Simulation summary

Q: What does DFT (r2SCAN) give for an O vacancy holding one H in amorphous In-Ga oxide (In:Ga = 3:1) (charge -1, with H bonded to In at 1.78 Å, In at 2.36 Å, and 2.54 Å from the nearest O) (remark: a learned potential made the glass; this method's wavenumbers just missed their lab check)?
A: The highest harmonic wavenumber of H is 1599 1/cm and the Bader charge on H is -0.44 e.

Q: What does DFT (r2SCAN) give for V_O containing one H in a-InGaZnO4 (charge: -1, H–Zn bond: 1.68 Å, H–In bond: 1.99 Å, nearest O to H: 2.80 Å) (remark: a learned potential made the glass; this method's wavenumbers just missed their lab check)?
A: The highest harmonic wavenumber of H is 1284 1/cm and the Bader charge on H is -0.45 e.

Q: What does DFT (r2SCAN) give for interstitial H in a non-crystalline In-Ga-Zn mixed oxide (In:Ga:Zn = 1:1:4 by moles of metal) (charge state -1, H bonded to two In atoms (1.86 and 1.91 Å), closest O 2.62 Å away from H) (remark: a learned potential made the glass; this method's wavenumbers just missed their lab check)?
A: The highest harmonic wavenumber of H is 1657 1/cm and the Bader charge on H is -0.47 e.

Task: estimate the DFT (r2SCAN) result for amorphous gallium zinc oxide (Ga:Zn = 1:5 in atomic ratio) with interstitial hydrogen (charge state -1, H bonded to two Zn atoms (1.64 and 1.70 Å), closest O 2.56 Å away from H) (remark: a learned potential made the glass; this method's wavenumbers just missed their lab check).
Answer: highest harmonic wavenumber of H 1548 1/cm and Bader charge on H -0.43 e

Q: What does DFT (r2SCAN) give for V_OH defect (one H inside an O vacancy) in a-In-Ga-Zn-O with In:Ga:Zn = 1:3:6 (charge: -1, H–Zn bond: 1.65 Å, H–In bond: 1.92 Å, nearest O to H: 2.50 Å) (remark: a learned potential made the glass; this method's wavenumbers just missed their lab check)?
A: The highest harmonic wavenumber of H is 1688 1/cm and the Bader charge on H is -0.49 e.

Q: What does DFT (r2SCAN) give for an O vacancy holding one H in amorphous In-Ga oxide (In:Ga = 1:2) (charge -1, with H bonded to Ga at 1.53 Å, In at 2.26 Å, and 2.44 Å from the nearest O) (remark: a learned potential made the glass; this method's wavenumbers just missed their lab check)?
A: The highest harmonic wavenumber of H is 1943 1/cm and the Bader charge on H is -0.42 e.

Task: estimate the DFT (r2SCAN) result for H_O in a-InGaO (In:Ga = 1:5) (charge state -1, H bonded to two In atoms (1.89 and 2.01 Å), closest O 2.40 Å away from H) (remark: a learned potential made the glass; this method's wavenumbers just missed their lab check).
Answer: highest harmonic wavenumber of H 1343 1/cm and Bader charge on H -0.48 e

Task: estimate the DFT (r2SCAN) result for V_OH defect (one H inside an O vacancy) in a-In-Ga-Zn-O with In:Ga:Zn = 2:3:1 (charge: +1, H–Ga bond: 1.61 Å, H–In bond: 2.09 Å, nearest O to H: 2.68 Å) (remark: a learned potential made the glass; this method's wavenumbers just missed their lab check).
Answer: highest harmonic wavenumber of H 1751 1/cm and Bader charge on H -0.46 e

Q: What does DFT (r2SCAN) give for amorphous indium zinc oxide (In:Zn = 1:2 in atomic ratio) with interstitial hydrogen (charge state -1, H bonded to two In atoms (1.92 and 2.04 Å), closest O 2.55 Å away from H) (remark: a learned potential made the glass; this method's wavenumbers just missed their lab check)?
A: The highest harmonic wavenumber of H is 1249 1/cm and the Bader charge on H is -0.47 e.

Task: estimate the DFT (r2SCAN) result for interstitial H in a non-crystalline In-Ga-Zn mixed oxide (In:Ga:Zn = 3:1:1 by moles of metal) (net charge -1, bond lengths: H-Zn 1.63 Å, H-In 1.87/2.28 Å, closest H-O contact: 2.44 Å) (remark: a learned potential made the glass; this method's wavenumbers just missed their lab check).
Answer: highest harmonic wavenumber of H 1776 1/cm and Bader charge on H -0.46 e

Q: What does DFT (r2SCAN) give for V_OH defect (one H inside an O vacancy) in a-In-Ga-Zn-O with In:Ga:Zn = 4:2:3 (charge: -1, H–Ga bond: 1.68 Å, H–In bond: 1.94 Å, nearest O to H: 2.56 Å) (remark: a learned potential made the glass; this method's wavenumbers just missed their lab check)?
A: The highest harmonic wavenumber of H is 1588 1/cm and the Bader charge on H is -0.47 e.

Q: What does DFT (r2SCAN) give for interstitial H in a non-crystalline In-Ga-Zn mixed oxide (In:Ga:Zn = 1:1:2 by moles of metal) (charge state -1, H–Zn bonds 1.67 and 1.86 Å, H–In bond 2.15 Å, shortest H–O distance 2.46 Å) (remark: a learned potential made the glass; this method's wavenumbers just missed their lab check)?
A: The highest harmonic wavenumber of H is 1464 1/cm and the Bader charge on H is -0.46 e.

Task: estimate the DFT (r2SCAN) result for an O vacancy holding one H in amorphous In-Zn oxide (In:Zn = 2:1) (charge +1, with H bonded to In at 1.92 Å, In at 2.03 Å, and 2.63 Å from the nearest O) (remark: a learned potential made the glass; this method's wavenumbers just missed their lab check).
Answer: highest harmonic wavenumber of H 1348 1/cm and Bader charge on H -0.48 e

Q: What does DFT (r2SCAN) give for amorphous indium zinc oxide (In:Zn = 5:1 in atomic ratio) with interstitial hydrogen (charge state -1, H bonded to two In atoms (1.91 and 1.94 Å), closest O 2.67 Å away from H) (remark: a learned potential made the glass; this method's wavenumbers just missed their lab check)?
A: The highest harmonic wavenumber of H is 1449 1/cm and the Bader charge on H is -0.46 e.

Task: estimate the DFT (r2SCAN) result for V_OH defect (one H inside an O vacancy) in a-In-Ga-Zn-O with In:Ga:Zn = 3:1:2 (charge state +1, H bonded to two In atoms (1.78 and 2.29 Å), closest O 2.52 Å away from H) (remark: a learned potential made the glass; this method's wavenumbers just missed their lab check).
Answer: highest harmonic wavenumber of H 1636 1/cm and Bader charge on H -0.43 e

Q: What does DFT (r2SCAN) give for H_O in a-GaZnO (Ga:Zn = 2:1) (q = +1, d(H–Ga) = 1.61 Å, d_min(H···O) = 2.60 Å) (remark: a learned potential made the glass; this method's wavenumbers just missed their lab check)?
A: The highest harmonic wavenumber of H is 1709 1/cm and the Bader charge on H is -0.46 e.